Calculated properties

AlSbSiSe [P3m1] | SCAN+rVV10 | electron effective mass: 0.41 electron masses
AlRuY [P$\bar{6}$m2] | r2SCAN | volume: 19.7 Å³ per atom
Y2AsTe [R-3m] | OFR2 | density of states within about 0.2 eV of the Fermi level: 0.375 states/eV per atom | mean Fermi velocity: 6.123 10⁵ m/s
CoPd$_7$ [Fm$\bar{3}$m] | HSE06 (remark: without LO-TO splitting) | highest zone-center phonon: 236 cm⁻¹
LiIrSSe [R3m] | vdW-DF2 | computed smallest direct gap: 0.832 eV
HgCdSn2Se4 [C2/m] | PET-OMat-S (machine-learned potential) (remark: doubtful: this method may have relaxed the cell to another structure than the given one; without LO-TO splitting) | highest zone-center phonon: 142 cm⁻¹
Pt$_2$SiGe$_3$ [Pn$\bar{3}$m] | r2SCAN | volume: 17.6 Å³ per atom
NbFePtPd [I-4m2], on the lattice of VFePtPd | r2SCAN | density of states within about 0.2 eV of the Fermi level: 0.713 states/eV per atom | mean Fermi velocity: 2.882 10⁵ m/s | spin polarisation near the Fermi level: -55.58 % | largest spin moment on one atom: 2.563 μB
ZnSc$_2$ [Cmcm] | PBEsol | volume: 19.7 Å³ per atom
Li$_2$Rb$_2$SSe [P4mm] | PET-MAD-S 1.6 (machine-learned potential) | formation energy: -1.40 eV per atom
K$_2$Se [Pnma] | r2SCAN (remark: without LO-TO splitting) | highest zone-center phonon: 158 cm⁻¹
A15 SnV$_3$ [Pm$\bar{3}$n], +1% biaxial strain in the (001) plane | MS1 | density of states within about 0.2 eV of the Fermi level: 1.371 states/eV per atom | energy relative to the unstrained cell: 3.129 meV/atom | mean in-plane stress, positive in tension: 3.599 GPa
Cd$_2$GeTe$_4$ [I$\bar{4}$] | PET-MAD-S 1.6 (machine-learned potential) | formation energy: -0.35 eV per atom
AlGa$_5$P$_6$ [Pmm2] | PBEsol | static dielectric constant: 12.3
V$_3$S$_2$ [I4/mmm], at 6 GPa | optB88-vdW | lowest optical phonon at the zone centre (negative if imaginary): 100.4 cm⁻¹
Li$_3$La$_2$Ca [P4/mmm] | r2SCAN | volume: 30.4 Å³ per atom
TiZr$_3$Hf$_2$N$_6$ [P$\bar{6}$2m] | PBEsol | lowest optical phonon at the zone centre (negative if imaginary): 152.6 cm⁻¹ | resistivity from phonons at 300 K (in the basal plane): 29.74 μΩ cm | resistivity from phonons at 300 K (along c): 10.02 μΩ cm | electron-phonon coupling constant λ: 0.358 | electrons' mean free path at 300 K: 8.638 nm
Ga$_2$ZrGe [P4/mmm] | PBEsol | computed band gap: 0.00 eV
AlZnBSe$_4$ [I$\bar{4}$] | LDA+U | electron effective mass: 0.24 electron masses
Y$_3$MgN [Pm$\bar{3}$m] | SCAN | volume: 23.0 Å³ per atom
Y$_3$LaSr$_3$O$_9$ [R3] | r2SCAN (remark: without LO-TO splitting) | highest zone-center phonon: 641 cm⁻¹
Al$_2$PAs [R3m], +0.75% biaxial strain in the (0001) plane | GFN1-xTB (tight binding) | volume: 21.7 Å³ per atom
Sr2Li3Al4Si [P-4m2] | MACE-MPA-0 (machine-learned potential) | volume: 21.6 Å³ per atom
SnZr$_2$S$_2$Se$_4$ [P3m1], -2.4% uniaxial strain along [11-20] | LDA | volume: 22.8 Å³ per atom
Pb$_2$Se$_3$S [Pm] | PBEsol | hole mass (harmonic mean over directions): 0.296 m_e | highest zone-centre vibration of the computed cell: 354.8 cm⁻¹
Cs2Rb2HFBr2 [P2/m] | LDA | electron effective mass: 1.10 electron masses
CsBrCl$_2$ [R$\bar{3}$m] | PBE0 | lowest optical phonon at the zone centre (negative if imaginary): 47.91 cm⁻¹
Li$_2$SiN$_2$ [I4/mmm], on the lattice of Li2CN2 | LDA | computed band gap: 0.41 eV
wurtzite-derived Mg$_2$PN$_3$, -1% uniaxial strain along [001] | r2SCAN | static dielectric constant: 9.3
CoZrMg [Cmcm], at 9 GPa | r2SCAN+rVV10 | density of states within about 0.2 eV of the Fermi level: 0.642 states/eV per atom
two-layer pseudowollastonite (CaSiO$_3$), +2% biaxial strain in the (001) plane | MACE-MPA-0 (machine-learned potential) | energy relative to the unstrained cell: 3.470 meV/atom | mean in-plane stress, positive in tension: 1.971 GPa
Ba2AuAs [R-3m] | LDA | formation energy: -0.84 eV per atom